Calculated properties

Within PET-OMat, by classical dynamics, Li2Ni3F12 (Cmm2) (element: Li, temperature: 600, vacancies: 2) is found to have an Ea for Li diffusion (2% Li-site vacancies, uMLIP-MD) of 0.26 eV.
Within PET-MAD, by classical dynamics, LiSbO₃ (C2/m, #12) (element: Li, temperature: 800, vacancies: 2) (remark: the mean slope of a curved Arrhenius plot) is found to have an Ea for Li diffusion (2% Li-site vacancies, uMLIP-MD) of 0.48 eV.